At the MACE-MPA-0+D3(BJ) (machine-learned potential) level, CdSnGe2N4 (No. 8) shows an E_f of 0.02 eV per atom.
At the PET-OMat-S (machine-learned potential) level, SnSrBa2H8 (No. 99) (remark: doubtful: it includes the strain energy of another functional's geometry) shows an E_f of -0.29 eV per atom.
According to GGA-PBE, Co9NbWTi (No. 99) has an E_f of -0.18 eV per atom.
According to GGA-PBE, ZnAl (Cm) has an E_f of 0.02 eV per atom.
At the GGA-PBEsol level, NbBiSr2Te6 (No. 164) shows an E_f of -0.57 eV per atom.
At the r²SCAN+D3(BJ) level, Ga3N2P (No. 156) (remark: doubtful: it includes the strain energy of another functional's geometry) shows an E_f of -0.40 eV per atom.
At the revTPSS level, AgMo2Te4 (No. 227) (remark: doubtful: it includes the strain energy of another functional's geometry) shows an E_f of 0.16 eV per atom.
At the PET-OMat-S (machine-learned potential) level, Al3PAs2 (No. 44) shows an E_f of -0.53 eV per atom.
At the rev-vdW-DF2 level, alpha-WB shows an E_f of -0.37 eV per atom. Experiment gives it a formation enthalpy of -0.369 eV/atom (298 K).
At the GGA-PBE level, Ti3Sr2BaO9 (No. 65) shows an E_f of -3.13 eV per atom.
At the GGA-PBEsol level, CsRbPb2I6 (P4/mmm) shows an E_f of -1.14 eV per atom.
At the SevenNet-l3i5 (machine-learned potential) level, Sr2BaO3 (No. 164) shows an E_f of -2.63 eV per atom.
At the GGA-PBEsol level, NbTaN2 (No. 25) shows an E_f of -1.35 eV per atom.
At the PET-OMat-S (machine-learned potential) level, AlY2InN4 (No. 115) shows an E_f of -0.99 eV per atom.
At the PET-MAD-S 1.6+D3(BJ) (machine-learned potential) level, BiTeF (P63mc) shows an E_f of -1.23 eV per atom.
According to GGA-PBE, PdCrO2 (C2/m) has an E_f of -1.42 eV per atom.